DFT results

- Ti₂N (dititanium nitride) (No. 136), sulfur diffusing interstitially, at rest S takes a site of N and pushes that atom out, at the highest saddle for diffusion along [001], S next to 8 Ti and 4 N: r²SCAN lower local-mode energy ħω_⊥ of sulfur transverse to the path (frozen host) 58 meV, upper local-mode energy ħω_⊥ of sulfur transverse to the path (frozen host) 58 meV